β-silicon nitride, Ti-Si pair (TiSi–SiN), charge +2, spin 3/2, on the N site with 3 Si at a mean 1.74 Å, about Cs symmetry, nucleus: Si with 4 N at 1.71 to 1.78 Å, 3.09 Å from the atom with the most spin, mean of 2 alike / r2SCAN on HSE06 geometries (remark: the ground state is unsure) / net spin on the atom (in its Voronoi cell) 0.010 electrons
4H-SiC (P63mc), Mg on Si's site next to interstitial C, on the quasi-cubic site of Si, net spin 0 μB at charge +2 and 1 μB at charge +1, in a metastable form at charge +2 / DD-r2SCAN + one-dimensional multiphonon theory with HSE06 coupling (remark: it has rearranged away from the named sites; the same atoms are lower as another defect; such values missed their lab check badly, and real capture can be far faster) / direct multiphonon capture cross-section at 300 K (hole capture at charge +1) 2.6e-17 cm²